Computed values

According to r2SCAN+rVV10, a surface Zr atom (bonded to 6 O, and to N of the adsorbate; 1.6 Å below the adsorbate-free surface's top heavy atom) beside intact adsorbed NF3 on hydroxylated m-ZrO2(-111) slab with 4.5 bridge-bonded OH per nm² of surface (coverage 0.75 per nm²) (remark: at best metastable, as a reacted form is lower) has a smallest bond length d(Zr–O) of 1.99 Å, a longest Zr-O bond distance of 2.32 Å and a Zr–N bond length to the adsorbate of 2.69 Å.